{"formula": "rhombohedral ordered Cs1.5Na1.5As", "sg": "No. 166", "xc": "r2SCAN-L", "remark": "doubtful", "hole mass (harmonic mean over directions) [m_e]": 1.886}